Calculated properties

According to rigid-ion Morse (force field), SnSrO3 [Imma, No. 74] (+0.75% shear strain between [010] and [100]) has an energy relative to the unstrained cell of 0.191 meV/atom and a shear stress of 0.629 GPa.
According to DFT (r2SCAN), Zn3Te2O [Cmc21, No. 36] has a density of 6.035 g/cm³, a mean distance to the nearest neighbour of 2.215 Å, a lattice constant a of 12.04 Å, a lattice constant b of 6.668 Å, a lattice constant c of 6.409 Å and a mean distance from O to its 4 nearest neighbours of 2.015 Å.
At the vdW-DF2 level, RuMoVTa [F-43m, No. 216] shows a volume of 16.2 Å³/atom.
At the DFT (PBEsol) level, HgLi2Te2 [I4/mmm, No. 139] shows a median energy of the optical transitions of 3.810 eV.
At the hybrid DFT (HSE06) level, ScZr3C [Pm-3m] shows a lowest optical phonon at the zone centre (negative if imaginary) of 105.1 cm⁻¹.
According to DFT (r2SCAN), anti-NiAs-type NbN (at 10 GPa) (remark: without LO-TO splitting) has a highest zone-center phonon frequency of 694 cm-1.
According to DFT (r2SCAN), CsTiO6I [P312] (-2% biaxial strain in the (0001) plane) has a lattice constant a of 5.082 Å, a lattice constant c of 6.864 Å, a density of 4.367 g/cm³, a mean distance to the nearest neighbour of 2.017 Å, a shortest distance from Ti to its first shell of neighbours of 1.955 Å and a longest distance from Ti to its first shell of neighbours of 1.955 Å.
At the DFT (PBEsol) level, BiCaKI6 [P312, No. 149] (+1.6% biaxial strain in the (0001) plane, other dimensions held) shows an energy relative to the unstrained cell of 2.178 meV/atom and a mean in-plane stress, positive in tension of 0.466 GPa.
At the DFT (PBEsol) level, B4PAsSb2 [Amm2, No. 38] (-1.5% biaxial strain in the (010) plane) shows an energy relative to the unstrained cell of 6.931 meV/atom and a mean in-plane stress, positive in tension of -4.941 GPa.
At the DFT (r2SCAN) level, Bi3Al2Ga3Sb2 [C2, No. 5] (+0.8% biaxial strain in the (001) plane) shows a longest distance from Ga to its first shell of neighbours of 2.753 Å and a strain normal to the (001) plane of -0.648 %.
According to hybrid DFT (HSE06), Zn3SiGe2P6 [C2, No. 5] has a theoretical band gap of 1.16 eV.
At the DFT (PBEsol) level, Zn2SrO3 [Immm, No. 71] (-4.5% biaxial strain in the (001) plane, other dimensions held) shows an energy relative to the unstrained cell of 51.07 meV/atom and a mean in-plane stress, positive in tension of -15.62 GPa.
According to DFT (PBEsol), AlZn3Sc2 [Cm, No. 8] has a phonon-limited resistivity at 300 K of 35.8 μΩ cm.
Experimentally, MgCl2 (R-3m) has a = 3.632, c = 17.795 Å and a density of 2.325 g/cm³ (chloromagnesite). According to HSE06+D3, α-MgCl2 [R-3m, No. 166] has a lattice constant a of 3.630 Å, a lattice constant c of 18.03 Å, a density of 2.304 g/cm³, a mean distance to the nearest neighbour of 2.498 Å, a shortest distance from Mg to its first shell of neighbours of 2.498 Å and a longest distance from Mg to its first shell of neighbours of 2.498 Å.
At the MACE-MPA-0 (machine-learned potential) level, SnCaAg2Cl6 [R3, No. 146] shows a lowest optical phonon at the zone centre (negative if imaginary) of 33.71 cm⁻¹.
At the DFT (r2SCAN) level, Rh3Ti2Y [P4/mmm, No. 123] shows a resistivity from phonons at 300 K (in the basal plane) of 36.24 μΩ cm, a resistivity from phonons at 300 K (along c) of 164.2 μΩ cm, an electron-phonon coupling constant λ of 0.404 and an electrons' mean free path at 300 K of 4.704 nm.
According to r2SCAN+SOC, TiPtAg [P4/nmm] has a density of states within about 0.2 eV of the Fermi level of 0.418 states/eV per atom.
At the PBEsol+D3+SOC level, Cs2AuAs [Cmcm] (at 8 GPa) shows a theoretical smallest direct gap of 0.474 eV.
According to MACE-MPA-0 (machine-learned potential), tetragonal PbBaO3 [I4/mcm, No. 140] (-1% biaxial strain in the (100) plane) has a lowest optical phonon at the zone centre (negative if imaginary) of -69.60 cm⁻¹.
At the DFT (LDA) level, Bi2Pt [Fm-3m] shows a density of states within about 0.2 eV of the Fermi level of 0.346 states/eV per atom.
According to hybrid DFT (HSE06), Ca2NI [P63/mmc] (at 0.5 GPa) has a theoretical band gap of 3.43 eV.
At the DFT (r2SCAN) level, ScWN3 [R3c] shows a static dielectric constant of 67.1.
At the DFT (PBEsol) level, CaNaP [P-62m, No. 189] shows a hole mass (harmonic mean over directions) of 0.437 m_e, a shear modulus (Hill average) of 33.22 GPa, a Young's modulus (Hill average) of 80.14 GPa, an elastic constant C11 of 85.20 GPa and an elastic constant C12 of 24.48 GPa.
At the r2SCAN+D3(BJ)-ATM level, Sc3LuN2O3 [Cm, No. 8] (remark: doubtful: it includes the strain energy of another functional's geometry) shows a formation energy of -2.92 eV/atom.
According to r2SCAN+SOC, EuTi2Ir2 [I4/mmm] has a density of states within about 0.2 eV of the Fermi level of 1.203 states/eV per atom, a largest spin moment on one atom of 6.421 μB and a largest orbital moment on one atom, in size of 0.445 μB.
At the DFT (r2SCAN) level, Bi2O2Se [I4/mmm, No. 139] (+3% shear strain between [001] and [110]) shows a theoretical smallest direct gap of 1.785 eV.
According to DFT (PBEsol), ZnMg [Cmcm, No. 63] has a volume of 17.6 Å³/atom.
According to DFT (PBEsol), CaBr2 [Fm-3m, No. 225] has a shear modulus (Hill average) of 10.65 GPa, a Young's modulus (Hill average) of 29.07 GPa, an elastic constant C11 of 81.90 GPa, an elastic constant C12 of 12.98 GPa and an elastic constant C44 of 3.47 GPa.
At the DD-RSH-CAM level, M'-LuTaO4 [P2/c] shows a theoretical smallest direct gap of 7.439 eV.
At the r2SCAN-L level, WS [P-6m2] shows a volume of 14.6 Å³/atom.
At the PET-OMat-S (machine-learned potential) level, Sc2C [R-3m, No. 166] shows a volume of 17.8 Å³/atom.
According to DFT (PBEsol), WIr2Rh [Cmcm] has a volume of 14.1 Å³/atom.